DFT results

a-InGaZnO (In:Ga:Zn = 3:1:2), Zn atom (bonded to 4 O at 1.91 to 2.08 Å), defect-free, quenched sample 6 by r²SCAN with semicore states (remark: such values missed their lab check; a learned potential made the glass) → quadrupole coupling C_Q of ⁶⁷Zn -21.5 MHz
a-InGaZnO4 obtained at a quenching rate of 3 K ps⁻¹, Zn atom (bonded to 5 O at 1.96 to 2.36 Å), defect-free, quenched sample 5 by r2SCAN (remark: such values missed their lab check; a learned potential made the glass) → quadrupole coupling C_Q of ⁶⁷Zn 27.2 MHz, field-gradient asymmetry η 0.28
amorphous In-Zn-O with In:Zn = 2:1, Zn atom (bonded to 5 O; to 4 O without the defect; 2.00 Å from the defect) at an O vacancy (charge +2; the missing O was bonded to 1 In and 3 Zn; nearest metals Zn at 2.0 Å, Zn at 2.0 Å, Zn at 2.3 Å, In at 2.7 Å and In at 3.3 Å) by r2SCAN (remark: such values missed their lab check; a learned potential made the glass) → quadrupole coupling C_Q of ⁶⁷Zn -14.8 MHz, field-gradient asymmetry η 0.23
amorphous In-Ga-Zn oxide (In:Ga:Zn = 5:1:6), Zn atom (bonded to 4 O at 1.92 to 2.06 Å), defect-free, quenched sample 3 by LAK on r²SCAN geometries (remark: such values missed their lab check; a learned potential made the glass) → quadrupole coupling C_Q of ⁶⁷Zn 24.2 MHz
amorphous In-Ga-Zn oxide (In:Ga:Zn = 2:1:1), Zn atom (bonded to 4 O; 2.49 Å from the defect) at interstitial H (charge -1; as H on metal; nearest metals Ga at 1.9 Å, In at 2.0 Å, Zn at 2.5 Å, In at 3.0 Å and In at 3.1 Å) by LAK on r²SCAN geometries (remark: such values missed their lab check; a learned potential made the glass; usually not the lowest form at this charge) → quadrupole coupling C_Q of ⁶⁷Zn 31.5 MHz
amorphous In-Ga-Zn oxide (In:Ga:Zn = 1:3:6), Zn atom (bonded to 4 O at 1.95 to 2.05 Å), defect-free, quenched sample 2 by r2SCAN (remark: such values missed their lab check; a learned potential made the glass; the sign means little, as η is near 1) → quadrupole coupling C_Q of ⁶⁷Zn -6.9 MHz, field-gradient asymmetry η 0.99
amorphous Ga-Zn-O with Ga:Zn = 1:5, Zn atom (bonded to 4 O; 3.03 Å from the defect) (the lower in coupling of 2 such) at an O vacancy holding two H (charge 0; as two H on metals; the missing O was bonded to 2 Ga and 1 Zn; nearest metals Ga at 1.7 Å, Zn at 1.9 Å, Ga at 2.9 Å, Zn at 3.4 Å and Zn at 3.6 Å) by LAK on r²SCAN geometries (remark: such values missed their lab check; a learned potential made the glass; includes a lasting rearrangement of the glass) → quadrupole coupling C_Q of ⁶⁷Zn -21.8 MHz
amorphous In-Zn-O with In:Zn = 1:3, Zn atom (bonded to 4 O; 2.88 Å from the defect) at interstitial H (charge -1; as H on metal; nearest metals Zn at 1.7 Å, Zn at 1.7 Å, Zn at 2.9 Å, In at 2.9 Å and Zn at 3.1 Å) by LAK on r²SCAN geometries (remark: such values missed their lab check; a learned potential made the glass; usually not the lowest form at this charge) → quadrupole coupling C_Q of ⁶⁷Zn -20.1 MHz